{"formula": "PrMg4Ga2", "sg": "Cmmm", "xc": "r2SCAN, with independent particles", "thin-film extinction coefficient (k) at λ = 365 nm": 3.28, "refractive index n of the film at 365 nm": 1.34}
{"formula": "Y4Ir3Ge", "sg": "Amm2, #38", "xc": "r2SCAN meta-GGA", "magnetization M [μB/atom]": 0.00}
{"formula": "MgRuO4", "sg": "P2/c, #13", "xc": "r2SCAN meta-GGA", "modulus of rigidity (G) [GPa]": 67, "elastic modulus [GPa]": 174}
{"formula": "RbSnP(11-23) surface", "sg": "P6_3mc, #186", "xc": "r2SCAN+rVV10", "surface energy per unit area [J m-2]": 0.58}
{"formula": "ScTi2N2", "sg": "C2/m, #12", "case": "spin-orbit: if heavy", "xc": "linear response in r2SCAN", "EPC constant λ": 0.41}
{"formula": "ordered BeSiSb1.5P0.5", "sg": "C2, #5", "xc": "r2SCAN meta-GGA", "modulus of rigidity (G) [GPa]": 51, "elastic modulus [GPa]": 123}
{"formula": "A15 W3Si", "sg": "Pm-3n, #223", "xc": "r2SCAN meta-GGA", "magnetization M [μB/atom]": 0.00}
{"formula": "NdBi3O6", "sg": "R3, #146", "xc": "r2SCANh", "static dielectric constant": 29.3}
{"formula": "Ca3SbBO3", "sg": "P6_3/mmc, #194", "case": "gap: G0W0, wavelength: 589, thickness: 500", "xc": "r2SCAN with independent particles and G0W0's gap, at long wavelengths", "static refractive index in the independent-particle approximation": 2.16, "long-wavelength birefringence in the independent-particle approximation": 0.051}
{"formula": "In2HfF6", "sg": "P-3m1, #164", "xc": "HSE06+D3", "calculated smallest direct gap [eV]": 2.87, "theoretical density [g cm⁻³]": 4.57, "formation energy ΔE_cp relative to the most competing phases [meV per atom]": 63}
{"formula": "K2PbBe2F8", "sg": "R-3m, #166", "xc": "HSE06 hybrid DFT", "calculated band gap E_g [eV]": 7.12}
{"formula": "monoclinic SrAl2O4", "xc": "a photodiode's simulation (drift-diffusion, with HSE06's gap and AMSET on r2SCAN's bands)", "PD bandwidth [GHz]": 0.07, "efficiency-bandwidth product [GHz]": 0.03, "saturation current density J_sat [A/cm²]": 19.7, "quantum efficiency η at λ = 193 nm [%]": 47}
{"formula": "Zn2Sn2Sb3P", "sg": "C2", "xc": "r2SCAN meta-GGA", "modulus of rigidity (G) [GPa]": 30, "elastic modulus [GPa]": 76}
{"formula": "Mg7In5", "sg": "Cmmm", "case": "spin-orbit: if heavy", "xc": "linear response in r2SCAN", "EPC constant λ": 0.42}
{"formula": "Ni4BeZn3", "sg": "P4/mmm", "xc": "r2SCAN meta-GGA", "cell volume per atom [A^3/atom]": 10.8}
{"formula": "CaGaGe", "sg": "P6_3/mmc, #194", "xc": "phonons alone in r2SCAN, at 300 K", "electronic mean free path ℓ at T = 300 K from r²SCAN, with any spin–orbit coupling correction included [nm]": 6.4, "ρ_ph(300 K) [uOhm cm]": 110.72}
{"formula": "CaGa2O4", "sg": "P2_1, #4", "xc": "HSE06 hybrid DFT", "calculated band gap E_g [eV]": 4.76}
{"formula": "Ti2MoCu", "sg": "Fm-3m", "xc": "r2SCAN meta-GGA", "calculated band gap E_g [eV]": 0.00}
{"formula": "Th4ZnGa3", "sg": "Amm2", "case": "(211) surface", "xc": "r2SCAN meta-GGA", "surface energy per unit area [J m-2]": 1.19}
{"formula": "CdSc2S4", "sg": "Fd-3m", "xc": "r2SCAN meta-GGA", "theoretical density [g cm⁻³]": 3.51, "formation energy ΔE_cp relative to the most competing phases [meV per atom]": -21, "cohesive energy [eV/atom]": 4.81}
{"formula": "ordered ZnTe0.5S0.5", "sg": "I-42d, #122", "case": "temperature: 600, bands: hse06, carriers: holes, doping: 19", "xc": "r2SCAN's bands fitted to HSE06's (with spin-orbit coupling)", "E_g used (HSE06+SOC) [eV]": 2.30}
{"formula": "SrAg2MnV2O8", "sg": "C2/c, #15", "xc": "r2SCAN+U", "incompressibility [GPa]": 58}
{"formula": "YAu8Al4(101) surface", "sg": "I4/mmm, #139", "xc": "r2SCAN meta-GGA", "surface energy per unit area [J m-2]": 1.00}
{"formula": "Zr8C4O3", "sg": "R-3m, #166", "xc": "linear response in r2SCAN", "λ_ep (r2SCAN)": 0.39}